Simulation summary

HSE06 gives a neutral Ta vacancy (VTa) (11-fold site) in a sheet of Ta₂Te₃ (30-atom cell) (remark: doubtful) a workfunction of 4.8 eV. r2SCAN+SOC predicts that a (1 0 0) slab of orthorhombic FrGaP [Immm] (5.8 Å film) has a workfunction of 2.7 eV. HSE06 gives a (101̄0) slab of hexagonal TaAu₅ [P6̄2m] (4.3 Å film) a workfunction of 5.1 eV. r²SCAN gives a (1 1 0) slab of cubic TiVMoPt [F4̄3m] (4.3 Å film) a workfunction of 4.4 eV. r²SCAN predicts that the (11-20) surface of PtPdSi4 [R-3m] (6.1 Å film) has a workfunction of 5.1 eV. PBEsol predicts that the (100) surface of In2Te [C2/m] (12.9 Å film) has a workfunction of 4.4 eV. PBEsol gives a (1 1 0) slab of tetragonal Hf₃TaRh₂ [P4/mmm] (9.2 Å film) a workfunction of 4.2 eV. HSE06 predicts that a (0 0 1) slab of monoclinic NbCuTe₂ [P2₁/m] (20.6 Å film) has a workfunction of 4.3 eV.